{"formula": "diamond cubic Si", "sg": "Fd-3m", "case": "Cl at a substitutional site, charge +2, spin 1/2, about C2v symmetry, nucleus: Si with 3 Si at 2.31 to 2.32 Å, with the most spin, mean of 2 alike", "xc": "DD-PBE0 on HSE06 geometries", "remark": "the isotropic part lacks core polarization", "isotropic ²⁹Si hyperfine coupling a [MHz]": -36.3, "axial ²⁹Si hyperfine coupling b (A∥ = a + 2b) [MHz]": -24.8}
{"formula": "a 6-atom Rh cluster on bare GaN(10-10)", "case": "unreacted with the surface", "xc": "HSE06+D3(BJ)//r2SCAN+rVV10", "remark": "the same calculation in r2SCAN+rVV10 missed its lab check; a larger cell may hold a lower, longer shape; the flat form isn't level", "energy of the heaped or upright form less the flat-lying form [eV]": 0.24}
{"formula": "TiN(111), with a full layer of O in the places of the next N, and H on one O in three", "case": "reaction O-H* + Hf(NMe2)4 → O-Hf(NMe2)3* + HNMe2 (first ligand exchange), 0.93 nm² surface cell", "xc": "RPBE//r2SCAN+rVV10", "remark": "not checked against measurements; includes a rearrangement after desorption; other bonds change too", "desorption energy of the gaseous product [eV]": -1.51}
{"formula": "quartz (SiO2)", "sg": "P3_221", "case": "C replacing O paired with C replacing O, charge 0, atom: C with 1 C at 1.39 Å and 2 Si at 1.87 to 1.89 Å, part of the defect", "xc": "PBEsol ΔSCF on r2SCAN geometries", "remark": "such values missed their lab check", "core-level C 1s binding-energy shift (relative to C on Si's site at charge 0) [eV]": -7.46}
{"formula": "a free-standing (100) film of 8 cation layers cut from tetragonal (P42/nmc) Hf0.5Zr0.5O2", "case": "indexed on a 3.6 × 3.6 × 5.2 Å cell, Hf and Zr in alternate planes, with 4 H2O taken up on each face per 37 Å² cell", "xc": "one-shot HSE06 on r2SCAN+rVV10 orbitals and geometries", "remark": "the same calculation in r2SCAN+rVV10 missed its lab check", "surface energy (mean of both faces, relative to the crystal and free H2O at 0 K) [J/m2]": -0.38}
{"formula": "one H atom captured in an O vacancy in a-InGaZnO_x (In:Ga:Zn = 3:2:1)", "xc": "HSE", "remark": "a learned potential made the glass; not checked against measurements; the RPA puts such levels lower in energy; leaves out sites that trap nothing; some of its traps are shallow in r2SCAN, and may ionise in a larger cell", "standard deviation over sites of the transition level (+1/-1) [eV]": 0.16, "standard deviation over sites of the transition level (+1/-1, after any downhill hop at each charge) [eV]": 0.14}
{"formula": "substitutional N at the O site in amorphous InGaZnO4", "case": "on the O site with neighbors In (2.06 Å), Zn (2.16 Å), In (2.21 Å) and In (2.24 Å) in the pristine host", "xc": "HISS", "remark": "a learned potential made the glass; not checked against measurements, and a related check on crystals missed; a single hole may be bound too weakly; one site in one model", "transition level below conduction band (+1/0) [eV]": 2.15, "transition level above valence band (+1/0) [eV]": 1.30}
{"formula": "cubic PtAl2", "sg": "Fm-3m", "case": "native Pt interstitial, in an interstitial hole (non-split), lowest formation energy among the sites found", "xc": "r2SCAN + dilute-defect thermodynamics with r2SCAN vibrations", "remark": "not checked against measurements", "log10 of the equilibrium concentration per lattice site at 400 °C (stoichiometric crystal)": -4.7, "log10 of the equilibrium concentration per lattice site at 400 °C (0.2 at.% excess Al)": -9.0, "log10 of the equilibrium concentration per lattice site at 400 °C (0.2 at.% excess Pt)": -2.5}